Calculated properties

Compound; Method; Remark; D_0 [eV]
dissociation of gaseous TaCl2(OH) into TaCl2 and OH; CCSD(T)//ωB97X-D3(BJ); "not checked against measurements; a ground state's spin is unsure"; 5.43